[MS0] tetragonal Ta₂WC₂Si (space group No. 107): density of electronic states g(E) within roughly 0.2 eV on either side of the Fermi level = 0.401 states/eV per atom